Computed values

Within r²SCAN+rVV10, Ba4P2O [I4/mmm, tetragonal] is found to have a mean Bader charge (Ba) of 1.34 e, a mean Bader charge (P) of -1.95 e and a mean Bader charge (O) of -1.47 e.
Mg3Au3Ga2 [C2/m, monoclinic] was studied in r²SCAN, where its mean Bader charge (Mg) equals 1.61 e, its mean Bader charge (Au) equals -1.56 e and its mean Bader charge (Ga) equals -0.07 e.
Ti2VCl6 [C2/m, monoclinic] was studied in r²SCAN+U+rVV10, where its mean Bader charge (Ti) equals 1.54 e, its mean Bader charge (V) equals 1.44 e and its mean Bader charge (Cl) equals -0.75 e.
Within r²SCAN, LiSrB3S6 [Cc, monoclinic] is found to have a mean Bader charge (Li) of 0.90 e, a mean Bader charge (Sr) of 1.59 e, a mean Bader charge (B) of 1.78 e and a mean Bader charge (S) of -1.31 e.
CaNiSn2 [Cmcm, orthorhombic] was studied in r²SCAN, where its mean Bader charge (Ca) equals 1.36 e, its mean Bader charge (Ni) equals -0.66 e and its mean Bader charge (Sn) equals -0.35 e.
CoRh2F11 [Iba2, orthorhombic] was studied in r²SCAN+U+rVV10, where its mean Bader charge (Co) equals 1.68 e, its mean Bader charge (Rh) equals 2.15 e and its mean Bader charge (F) equals -0.54 e.
Within r²SCAN, Y3Ni7As4 [C2/m, monoclinic] is found to have a mean Bader charge (Y) of 1.70 e, a mean Bader charge (Ni) of -0.22 e and a mean Bader charge (As) of -0.88 e.
Ca2Cu3InGa4 [P-4m2, tetragonal] was studied in r²SCAN, where its mean Bader charge (Ca) equals 1.40 e, its mean Bader charge (Cu) equals -0.54 e, its mean Bader charge (In) equals -0.07 e and its mean Bader charge (Ga) equals -0.28 e.
MnAl2WO8 [Cmmm, orthorhombic] was studied in r²SCAN+U, where its mean Bader charge (Mn) equals 2.05 e, its mean Bader charge (Al) equals 2.60 e, its mean Bader charge (W) equals 3.27 e and its mean Bader charge (O) equals -1.32 e.
TaRhIrPd [Pmmm, orthorhombic] was studied in r²SCAN, where its mean Bader charge (Ta) equals 1.67 e, its mean Bader charge (Rh) equals -0.44 e, its mean Bader charge (Ir) equals -0.82 e and its mean Bader charge (Pd) equals -0.41 e.
Ni7Zn2Ga3 [Fmmm] was studied in r²SCAN, where its mean Bader charge (Ni) equals -0.22 e, its mean Bader charge (Zn) equals 0.26 e and its mean Bader charge (Ga) equals 0.34 e.
Zr6CoSn2 [P-62m] was studied in r²SCAN, where its mean Bader charge (Zr) equals 0.95 e, its mean Bader charge (Co) equals -2.25 e and its mean Bader charge (Sn) equals -1.73 e.
Sc3GaO [Pm-3m, cubic] was studied in r²SCAN, where its mean Bader charge (Sc) equals 1.33 e, its mean Bader charge (Ga) equals -2.38 e and its mean Bader charge (O) equals -1.62 e.
Within r²SCAN, Hf3ZrC4 [Pm-3m] is found to have a mean Bader charge (Hf) of 2.06 e, a mean Bader charge (Zr) of 2.01 e and a mean Bader charge (C) of -2.05 e.
C7H4Ag3O5P [P21/c] was studied in r²SCAN+rVV10, where its mean Bader charge (Ag) equals 0.66 e, its mean Bader charge (H) equals 0.08 e, its mean Bader charge (C) equals 0.12 e, its mean Bader charge (P) equals 3.66 e and its mean Bader charge (O) equals -1.37 e.
Ca3In2Ga2 [C2/m, monoclinic] was studied in r²SCAN, where its mean Bader charge (Ca) equals 1.37 e, its mean Bader charge (In) equals -1.17 e and its mean Bader charge (Ga) equals -0.88 e.